First-principles data

| Formula | System | Method | Remark | Initial-state O 1s chemical shift referenced to the substrate signal [eV] |
|---|---|---|---|---|
| OH-terminated α-cristobalite SiO2(101) bearing 4.9 single Si–OH groups per square nanometer | O atom (in a molecule with no bond to the surface; bonded to C; accepting 2 H bonds from O) of intact adsorbed MeCHO, adsorption density 0.61 nm⁻² | r²SCAN ΔSCF on r²SCAN+rVV10 geometries | its lab check passed, but had no case like this; at best metastable, as a reacted form is lower | 0.85 |